Relaxed structures from a DFT study of these cases, among others:
- the reaction O(surface) + 2 HCl(g) → 2 Cl(surface) + H2O(g) on initially bare tetragonal SrTiO3(001), SrO-ended, after replacing 0.8 O per nm² by 2 Cl each
- the reaction O(surface) + Cl2(g) → 2 Cl(surface) + 1/2 O2(g) on initially bare tetragonal SrTiO3(001), SrO-ended, after replacing 0.8 O per nm² by 2 Cl each
- the removal of one surface atom as SrCl2(g) on initially bare tetragonal SrTiO3(001), SrO-ended, after replacing 0.8 O per nm² by 2 Cl each
- the reaction O(surface) + 2 HCl(g) → 2 Cl(surface) + H2O(g) on initially bare tetragonal SrTiO3(001), SrO-ended, after replacing 2.5 O per nm² by 2 Cl each
- the reaction O(surface) + Cl2(g) → 2 Cl(surface) + 1/2 O2(g) on initially bare tetragonal SrTiO3(001), SrO-ended, after replacing 2.5 O per nm² by 2 Cl each
- the removal of one surface atom as SrCl2(g) on initially bare tetragonal SrTiO3(001), SrO-ended, after replacing 2.5 O per nm² by 2 Cl each
- the reaction O(surface) + 2 HCl(g) → 2 Cl(surface) + H2O(g) on initially bare tetragonal SrTiO3(001), SrO-ended, after replacing 5.0 O per nm² by 2 Cl each
- the reaction O(surface) + Cl2(g) → 2 Cl(surface) + 1/2 O2(g) on initially bare tetragonal SrTiO3(001), SrO-ended, after replacing 5.0 O per nm² by 2 Cl each

They can include metastable forms and reference structures, such as a clean host or a free molecule. Learned potentials proposed many of the starting structures, and made any amorphous part.

The surface at one coverage (Cl2O55Sr24Ti16), relaxed in r2SCAN+rVV10 with the first 40 atoms held:
97
Lattice="11.0046 0 0 0 11.0046 0 0 0 27" pbc="T T F"
O 5.495 0.001 2
O 10.998 0.001 2
O 2.754 2.752 2
O 8.257 2.752 2
O 5.495 5.503 2
O 10.998 5.503 2
O 2.754 8.255 2
O 8.257 8.255 2
Sr 2.751 0.003 2.193
Sr 8.253 0.003 2.193
Sr 5.499 2.754 2.193
Sr 11.001 2.754 2.193
Sr 2.751 5.505 2.193
Sr 8.253 5.505 2.193
Sr 5.499 8.256 2.193
Sr 11.001 8.256 2.193
Ti 5.501 0.002 3.918
Ti 11.003 0.002 3.918
O 1.31 1.441 3.95
O 6.812 1.441 3.95
Ti 2.749 2.753 3.918
Ti 8.252 2.753 3.918
Ti 5.501 5.505 3.918
Ti 11.003 5.505 3.918
O 1.31 6.943 3.95
O 6.812 6.943 3.95
Ti 2.749 8.256 3.918
Ti 8.252 8.256 3.918
O 4.061 1.313 3.957
O 9.564 1.313 3.957
O 4.188 4.064 3.958
O 9.69 4.064 3.958
O 1.437 4.192 3.951
O 6.939 4.192 3.951
O 4.061 6.816 3.957
O 9.564 6.816 3.957
O 4.188 9.567 3.958
O 9.69 9.567 3.958
O 1.437 9.694 3.951
O 6.939 9.694 3.951
O 0.039 0.034 5.92
O 5.434 0.025 5.911
Sr 5.577 2.753 5.927
O 8.271 2.783 5.911
Sr 10.927 2.758 5.938
O 0.015 5.43 5.927
O 5.46 5.455 5.927
Sr 2.766 5.576 5.917
O 2.768 8.276 5.898
Sr 5.508 8.251 5.929
O 8.249 8.257 5.896
Sr 10.994 8.268 5.936
Sr 2.738 10.932 5.923
Sr 8.263 10.993 5.928
O 2.744 2.772 5.958
Sr 8.256 5.509 5.953
O 6.926 1.289 7.781
Ti 2.733 2.761 7.752
O 1.479 6.806 7.784
O 6.944 6.805 7.846
O 9.707 6.961 7.836
O 6.799 9.556 7.841
Ti 5.504 0.004 7.921
O 9.72 1.467 7.866
Ti 8.241 2.751 7.935
O 6.784 4.036 7.893
O 4.196 6.944 7.878
Ti 8.258 8.246 7.901
Ti 2.737 8.251 7.9
O 1.307 9.563 7.879
O 4.051 9.7 7.875
O 9.555 9.71 7.853
Ti 10.996 0.037 7.965
O 1.501 1.311 8.01
O 4.161 1.484 8.036
O 9.539 4.211 8.022
Ti 5.514 5.507 7.969
Ti 11.003 5.511 7.96
O 1.312 3.999 8.061
O 4.007 4.168 8.056
Sr 5.523 8.262 9.647
Sr 5.611 2.732 9.719
Sr 2.717 5.637 9.704
Sr 10.976 8.276 9.672
Sr 2.754 10.887 9.682
Sr 8.223 10.97 9.662
O 8.136 2.538 9.771
O 5.56 5.575 9.841
Sr 8.267 5.568 9.846
O 0.116 5.726 9.779
O 2.738 8.251 9.821
O 8.24 8.252 9.805
O 5.557 10.96 9.819
O 10.951 10.961 9.838
Sr 10.767 2.824 9.907
Cl 2.747 2.734 10.838
Cl 9.46 4.25 12.134

The surface at one coverage (Cl6O53Sr24Ti16), relaxed in r2SCAN+rVV10 with the first 40 atoms held:
99
Lattice="11.0046 0 0 0 11.0046 0 0 0 27" pbc="T T F"
O 5.495 0.001 2
O 10.998 0.001 2
O 2.754 2.752 2
O 8.257 2.752 2
O 5.495 5.503 2
O 10.998 5.503 2
O 2.754 8.255 2
O 8.257 8.255 2
Sr 2.751 0.003 2.193
Sr 8.253 0.003 2.193
Sr 5.499 2.754 2.193
Sr 11.001 2.754 2.193
Sr 2.751 5.505 2.193
Sr 8.253 5.505 2.193
Sr 5.499 8.256 2.193
Sr 11.001 8.256 2.193
Ti 5.501 0.002 3.918
Ti 11.003 0.002 3.918
O 1.31 1.441 3.95
O 6.812 1.441 3.95
Ti 2.749 2.753 3.918
Ti 8.252 2.753 3.918
Ti 5.501 5.505 3.918
Ti 11.003 5.505 3.918
O 1.31 6.943 3.95
O 6.812 6.943 3.95
Ti 2.749 8.256 3.918
Ti 8.252 8.256 3.918
O 4.061 1.313 3.957
O 9.564 1.313 3.957
O 4.188 4.064 3.958
O 9.69 4.064 3.958
O 1.437 4.192 3.951
O 6.939 4.192 3.951
O 4.061 6.816 3.957
O 9.564 6.816 3.957
O 4.188 9.567 3.958
O 9.69 9.567 3.958
O 1.437 9.694 3.951
O 6.939 9.694 3.951
O 0.046 0.016 5.899
O 5.536 0.004 5.916
O 2.697 2.757 5.904
O 8.228 2.803 5.935
O 5.521 5.516 5.912
Sr 8.187 5.553 5.95
O 8.248 8.211 5.891
Sr 10.939 8.335 5.936
Sr 2.734 0.07 6.002
Sr 0.074 2.669 5.985
Sr 5.449 2.725 5.96
Sr 2.83 5.407 5.955
O 0.051 5.551 5.956
O 2.675 8.183 5.955
Sr 5.562 8.27 5.971
Sr 8.216 10.963 5.979
O 9.584 9.643 7.743
O 4.175 1.444 7.781
O 9.638 1.436 7.802
Ti 8.289 2.712 7.754
O 4.142 4.156 7.831
Ti 0.021 5.465 7.769
O 6.915 6.865 7.85
Ti 2.721 8.266 7.76
O 1.391 4.187 7.909
Ti 5.51 5.479 7.947
Ti 8.279 8.274 7.921
O 1.31 9.546 7.908
O 4.108 9.585 7.858
O 6.856 9.616 7.926
Ti 10.992 0.001 7.984
O 1.34 1.399 7.971
O 6.946 1.405 7.979
Ti 2.739 2.69 8.006
O 6.918 4.114 7.992
O 9.61 4.217 7.959
O 4.104 6.917 7.961
O 9.72 6.894 7.955
Ti 5.4 10.994 7.99
O 1.409 6.871 8.195
Sr 5.44 2.769 9.739
Sr 2.888 5.421 9.738
Sr 8.188 5.593 9.702
Sr 5.636 8.182 9.738
O 5.469 0.088 9.817
O 2.838 2.908 9.809
O 5.527 5.555 9.811
O 8.33 8.225 9.786
Sr 10.952 8.388 9.752
O 10.66 10.908 9.768
Sr 8.092 10.81 9.901
Sr 0.495 2.182 10.303
Cl 8.437 2.709 10.571
Cl 0.024 5.418 10.713
Cl 2.851 8.338 10.728
Sr 4.147 0.002 11.876
Cl 6.445 9.35 12.277
Cl 1.479 0.666 12.471
Cl 5.21 2.478 12.528

The surface at one coverage (Cl12O50Sr24Ti16), relaxed in r2SCAN+rVV10 with the first 40 atoms held:
102
Lattice="11.0046 0 0 0 11.0046 0 0 0 27" pbc="T T F"
O 5.495 0.001 2
O 10.998 0.001 2
O 2.754 2.752 2
O 8.257 2.752 2
O 5.495 5.503 2
O 10.998 5.503 2
O 2.754 8.255 2
O 8.257 8.255 2
Sr 2.751 0.003 2.193
Sr 8.253 0.003 2.193
Sr 5.499 2.754 2.193
Sr 11.001 2.754 2.193
Sr 2.751 5.505 2.193
Sr 8.253 5.505 2.193
Sr 5.499 8.256 2.193
Sr 11.001 8.256 2.193
Ti 5.501 0.002 3.918
Ti 11.003 0.002 3.918
O 1.31 1.441 3.95
O 6.812 1.441 3.95
Ti 2.749 2.753 3.918
Ti 8.252 2.753 3.918
Ti 5.501 5.505 3.918
Ti 11.003 5.505 3.918
O 1.31 6.943 3.95
O 6.812 6.943 3.95
Ti 2.749 8.256 3.918
Ti 8.252 8.256 3.918
O 4.061 1.313 3.957
O 9.564 1.313 3.957
O 4.188 4.064 3.958
O 9.69 4.064 3.958
O 1.437 4.192 3.951
O 6.939 4.192 3.951
O 4.061 6.816 3.957
O 9.564 6.816 3.957
O 4.188 9.567 3.958
O 9.69 9.567 3.958
O 1.437 9.694 3.951
O 6.939 9.694 3.951
O 0.021 0.031 5.926
O 5.488 0.028 5.879
O 2.727 2.743 5.928
O 8.243 2.846 5.947
O 8.305 8.185 5.947
O 2.728 8.259 5.875
Sr 0.009 2.747 5.96
Sr 5.484 2.657 5.974
O 5.567 5.447 5.955
Sr 8.254 5.508 6.003
O 10.921 5.512 5.95
Sr 2.754 5.574 6.017
Sr 0.089 8.27 5.984
Sr 5.418 8.315 6.006
Sr 2.826 10.912 6.006
Sr 8.187 10.996 6.012
O 6.885 9.605 7.724
O 6.856 1.433 7.806
O 9.675 1.467 7.809
Ti 2.781 2.749 7.774
Ti 8.241 2.703 7.804
O 1.307 4.097 7.822
Ti 0.051 5.522 7.811
Ti 5.483 5.514 7.799
O 1.321 6.909 7.805
O 4.153 6.851 7.772
Ti 8.217 8.265 7.801
O 9.653 9.625 7.835
O 4.088 9.659 7.836
Ti 10.991 10.969 7.776
O 4.085 1.402 7.904
O 4.159 4.087 7.855
O 6.935 6.819 7.898
O 1.342 9.682 7.916
O 1.372 1.397 7.979
O 9.593 4.181 8.033
Ti 5.561 10.896 8.036
O 6.868 4.128 8.098
O 9.631 6.906 8.089
Ti 2.836 8.17 8.081
Sr 0.025 2.768 9.677
O 5.444 0.096 9.818
Sr 5.503 2.637 9.766
Sr 0.043 8.286 9.825
O 2.625 8.315 9.837
Sr 2.865 10.874 9.805
Sr 8.243 5.548 9.869
Cl 10.953 0.06 10.447
Cl 8.297 2.55 10.406
Cl 0.221 5.491 10.42
Cl 8.114 8.472 10.396
Cl 2.749 2.769 10.472
Cl 5.33 5.532 10.51
Sr 6.293 10.335 11.92
Sr 3.03 7.471 12.146
Cl 3.523 10.323 12.506
Cl 0.41 8.236 12.608
Cl 5.855 2.116 12.69
Cl 8.537 5.24 12.684
Cl 5.771 7.806 13.267
Sr 5.927 4.909 13.435
Cl 3.176 5.082 13.634

The surface at one coverage (Cl18O47Sr24Ti16), relaxed in r2SCAN+rVV10 with the first 40 atoms held:
105
Lattice="11.0046 0 0 0 11.0046 0 0 0 27" pbc="T T F"
O 5.495 0.001 2
O 10.998 0.001 2
O 2.754 2.752 2
O 8.257 2.752 2
O 5.495 5.503 2
O 10.998 5.503 2
O 2.754 8.255 2
O 8.257 8.255 2
Sr 2.751 0.003 2.193
Sr 8.253 0.003 2.193
Sr 5.499 2.754 2.193
Sr 11.001 2.754 2.193
Sr 2.751 5.505 2.193
Sr 8.253 5.505 2.193
Sr 5.499 8.256 2.193
Sr 11.001 8.256 2.193
Ti 5.501 0.002 3.918
Ti 11.003 0.002 3.918
O 1.31 1.441 3.95
O 6.812 1.441 3.95
Ti 2.749 2.753 3.918
Ti 8.252 2.753 3.918
Ti 5.501 5.505 3.918
Ti 11.003 5.505 3.918
O 1.31 6.943 3.95
O 6.812 6.943 3.95
Ti 2.749 8.256 3.918
Ti 8.252 8.256 3.918
O 4.061 1.313 3.957
O 9.564 1.313 3.957
O 4.188 4.064 3.958
O 9.69 4.064 3.958
O 1.437 4.192 3.951
O 6.939 4.192 3.951
O 4.061 6.816 3.957
O 9.564 6.816 3.957
O 4.188 9.567 3.958
O 9.69 9.567 3.958
O 1.437 9.694 3.951
O 6.939 9.694 3.951
O 5.489 0.016 5.899
O 0.023 0.059 5.896
O 2.68 2.761 5.926
O 8.328 2.811 5.948
O 5.589 5.51 5.903
O 2.771 8.264 5.888
Sr 8.178 0.029 5.965
Sr 5.489 2.737 5.999
Sr 10.994 2.68 5.973
Sr 2.812 5.518 5.964
Sr 8.181 5.466 6.004
O 10.894 5.503 6.004
O 8.318 8.138 5.987
Sr 0.014 8.281 5.97
Sr 5.417 8.272 5.966
Sr 2.727 10.97 5.993
O 6.912 1.347 7.727
O 4.159 1.415 7.731
O 4.116 4.157 7.687
O 1.52 6.799 7.705
O 4.236 6.923 7.715
O 1.336 9.568 7.722
O 6.779 9.614 7.72
O 9.528 9.754 7.667
Ti 2.784 2.641 7.813
Ti 8.107 2.656 7.839
Ti 0.172 5.393 7.809
Ti 5.36 5.495 7.809
Ti 8.043 8.391 7.849
O 4.093 9.691 7.757
Ti 10.907 10.938 7.783
O 1.41 1.393 7.897
O 9.749 1.514 7.882
O 6.943 4.12 7.894
O 7.108 6.797 7.945
Ti 2.669 8.254 7.867
Ti 5.351 10.97 7.887
O 1.337 4.052 7.968
O 9.673 4.35 8.223
Cl 10.098 7.296 8.898
Sr 10.995 2.656 9.811
Sr 8.131 5.453 9.895
Cl 10.919 10.717 10.203
Cl 5.251 5.381 10.253
Cl 2.902 8.285 10.304
Cl 5.363 0.156 10.382
Cl 8.105 2.518 10.412
Cl 2.835 2.671 10.428
Cl 7.692 8.471 10.533
Cl 10.892 5.2 11.45
Sr 2.286 10.708 12.026
Sr 5.468 2.961 12.127
Sr 5.35 7.575 12.287
Sr 8.686 10.774 12.291
Cl 10.96 1.749 12.686
Cl 7.439 5.299 12.732
Cl 10.995 9.213 13.179
Cl 4.036 5.239 13.394
Sr 1.595 3.89 13.558
Cl 3.433 1.722 13.737
Sr 9.606 6.848 13.72
Cl 7.209 1.568 13.754
Cl 3.676 9.118 13.789
Cl 7.466 8.724 13.966
Cl 0.09 5.275 15.413
